First-principles data

Cd₄ZnSTe₄ [R3m] was studied in DFT-PBEsol, where its frequency of the lowest Γ-point optical mode (negative values denote imaginary frequencies) equals 21.59 cm-1.
SrBrCl [Cmmm] was studied in rev-vdW-DF2, where its frequency of the lowest Γ-point optical mode (negative values denote imaginary frequencies) equals -26.23 cm-1.
Ba₄YBiO₈ [Cmmm] was studied in SevenNet-0 (machine-learned potential), where its frequency of the lowest Γ-point optical mode (negative values denote imaginary frequencies) equals -81.46 cm-1.
Within DFT-PBEsol, ordered Sr₀.₇₅Ca₀.₂₅Se [Pm3̄m] (+3.38% [110]/[001] shear strain) is found to have a frequency of the lowest Γ-point optical mode (negative values denote imaginary frequencies) of 64.11 cm-1, a relative permittivity ε_r (electronic contribution, averaged over directions) of 5.535 and a directionally averaged long-wavelength refractive index of 2.353.
BaCo3Cu2 [P6/mmm] was studied in DFT-HSE06, where its frequency of the lowest Γ-point optical mode (negative values denote imaginary frequencies) equals 82.49 cm-1.
Within SevenNet-l3i5 (machine-learned potential), Nb₂WMo₆ [C2/m] is found to have a frequency of the lowest Γ-point optical mode (negative values denote imaginary frequencies) of 103.7 cm-1.
Ga₃Sn₂ [R3̄m] was studied in MACE-MPA-0 (machine-learned potential), where its frequency of the lowest Γ-point optical mode (negative values denote imaginary frequencies) equals 63.94 cm-1.
Within DFT-PBEsol, Co₂Cu₃Al₃ [Pmmm] is found to have a frequency of the lowest Γ-point optical mode (negative values denote imaginary frequencies) of 109.3 cm-1.
Within PET-OMat-S (machine-learned potential), MoP [P63/mmc] (-2% biaxial strain in the (0001) plane) is found to have a frequency of the lowest Γ-point optical mode (negative values denote imaginary frequencies) of 163.6 cm-1.
C₄H₅NO₄Se [P1̄] was studied in MACE-MPA-0+D3(BJ) (machine-learned potential), where its frequency of the lowest Γ-point optical mode (negative values denote imaginary frequencies) equals 47.69 cm-1.
LaMn₁₂ [I4/mmm] was studied in PET-OMat-S (machine-learned potential), where its frequency of the lowest Γ-point optical mode (negative values denote imaginary frequencies) equals 117.2 cm-1.
Within DFT-PBEsol, MgZrCoIn [F4̄3m] is found to have a frequency of the lowest Γ-point optical mode (negative values denote imaginary frequencies) of 151.2 cm-1.
Sn₂LaPt [Cmcm] was studied in PET-MAD-S 1.6 (machine-learned potential), where its frequency of the lowest Γ-point optical mode (negative values denote imaginary frequencies) equals 37.57 cm-1.
Within DFT-PBEsol, Ca₄Hf₃TiO₁₁ [Pm] is found to have a frequency of the lowest Γ-point optical mode (negative values denote imaginary frequencies) of -109.4 cm-1.
Within SevenNet-l3i5 (machine-learned potential), MgRuO₄ [I4₁/amd] is found to have a frequency of the lowest Γ-point optical mode (negative values denote imaginary frequencies) of -181.2 cm-1.
Within PET-OMAD-S (machine-learned potential), Ca₃LaS₄ [Cmmm] is found to have a frequency of the lowest Γ-point optical mode (negative values denote imaginary frequencies) of 102.5 cm-1.
Within DFT-PBEsol, germanium carbide (GeC) [P3m1] is found to have a frequency of the lowest Γ-point optical mode (negative values denote imaginary frequencies) of 101.3 cm-1.
Within DFT-r2SCAN, CdMnS₂ [R3m] (remark: not the ground state) is found to have a frequency of the lowest Γ-point optical mode (negative values denote imaginary frequencies) of 64.97 cm-1.
Within MACE-MPA-0 (machine-learned potential), VCoFe [P4/nmm] is found to have a frequency of the lowest Γ-point optical mode (negative values denote imaginary frequencies) of 118.5 cm-1.
Within PET-OMAD-S (machine-learned potential), In₇P₆Sb [Cm] is found to have a frequency of the lowest Γ-point optical mode (negative values denote imaginary frequencies) of 41.37 cm-1.
Within PET-OMat-S (machine-learned potential), Ba₆MgZn₂In₃ [Immm] is found to have a frequency of the lowest Γ-point optical mode (negative values denote imaginary frequencies) of 26.27 cm-1.
TiV₂Mn [Fm3̄m] was studied in DFT (LDA), where its frequency of the lowest Γ-point optical mode (negative values denote imaginary frequencies) equals 243.6 cm-1.
Within DFT-PBEsol, LiRhNiGa [F-43m] is found to have a frequency of the lowest Γ-point optical mode (negative values denote imaginary frequencies) of 190.7 cm-1.
Within DFT-PBEsol, LaCrO3 [Imma] is found to have a frequency of the lowest Γ-point optical mode (negative values denote imaginary frequencies) of 75.57 cm-1.